{"formula": "hydroxylated α-cristobalite SiO2(101) (single silanols, 4.9 OH/nm²)", "case": "band of the symmetric C-H stretch of CH3 bonded to O (3 modes per cell) at the reacting site before the step O-Hf(OMe)3* + H2O → O-Hf(OH)(OMe)2* + MeOH (earlier: Hf(OMe)4 monomer binds at O-H and loses OMe as MeOH), A_cell = 1.6 nm²", "xc": "rev-vdW-DF2", "mean length of the stretching bonds [Å]": 1.104}
{"formula": "hydroxylated anatase TiO2(001) with 4.7 terminal OH groups per nm²", "case": "band of the Ti-O stretch of OH bonded to Ti (the lower in wavenumber of 2 such; 3 modes per cell), A_cell = 1.3 nm²", "xc": "GGA-PBEsol", "remark": "the real surface's full reconstruction is left out", "mean length of the stretching bonds [Å]": 1.847}
{"formula": "β-Si3N4(0001) with 6.0 NH2 and 6.0 NH per nm²", "case": "band of the antisymmetric N-H stretch of weakly hydrogen-bonded NH2 bonded to Si (6 modes per cell) at the reacting site before the step N-H* + HfBr4 → N-HfBr3* + HBr, 1.5 nm² cell", "xc": "rev-vdW-DF2", "mean length of the stretching bonds [Å]": 1.021}
{"formula": "Mo(110) with no preadsorbed species", "case": "band of the C-H stretch of CH3 bonded to Ga and Mo (the lower in wavenumber of 2 such; one mode per cell) at the reacting site after the step GaMe3 → GaMe2* + Me*, A_cell = 1.1 nm²", "xc": "GGA-PBEsol", "remark": "the product may have lower forms", "mean length of the stretching bonds [Å]": 1.134}